Task: estimate the rev-vdW-DF2 result for cleavage of hydrogen from surface-bound CH2C(CH2)NH, with CH2C(CH2)N and H both staying adsorbed, on CoSi2(111) terminated by silicon (remark: this method missed its lab check).
Answer: forward activation barrier from the adsorbed reactant 0.93 eV

Q: What does scalar-relativistic ωB97M-V give for the P–Zn pair (neutral atoms, isolated) (lowest electronic state found, head-on collision, vs. center-of-mass energy) (remark: not checked against measurements)?
A: The r_min at 1 eV is 1.837 Å, the r_min at 3 eV is 1.667 Å, the r_min at 10 eV is 1.432 Å, the r_min at 30 eV is 1.178 Å, the r_min at 100 eV is 0.899 Å and the r_min at 300 eV is 0.690 Å.